Zn4SeS3 [P-43m], Mg interstitial defect, an ordered alloy by DFT-r2SCAN (remark: the guest may have taken a host atom's site) => net atomic charge of Mg from Bader analysis, defect charge state 0 1.66 e
fluorinated MgO(111), with 13.1 F per nm², top Mg atom (originally bonded to 3 O and 3 F) carrying 2 Cl (the surface has 2 F fewer), 1.22 nm² cell by r²SCAN+rVV10 (remark: a state may be metastable) => q_Bader(Mg) 1.74 e, summed ligand Bader charge -1.68 e, outward displacement Δz of the magnesium atom 0.05 Å, shortest Mg–surface bond length 1.97 Å, no. of Mg-surface bonds left 4